Computed values

4H-silicon carbide, Pd on the Si site, site 2b, first coordination shell 4 × C, average site–C distance 1.89 Å / DD-RSH-CAM / distance between Pd and its nearest neighbor C in the -1 charge state 2.08 Å / off-centre displacement of the Pd atom at charge -1 0.01 Å / distance between Pd and its nearest neighbor C in the -2 charge state 2.09 Å / off-centre displacement of the Pd atom at charge -2 0.03 Å
diamond (carbon), Pd interstitial / DD-RSH-CAM / distance between Pd and its nearest neighbor C in the +2 charge state 1.80 Å / distance between Pd and its nearest neighbor C in the +1 charge state 1.79 Å / distance between Pd and its nearest neighbor C in the 0 charge state 1.80 Å / distance between Pd and its nearest neighbor C in the -1 charge state 1.79 Å / distance between Pd and its nearest neighbor C in the -2 charge state 1.79 Å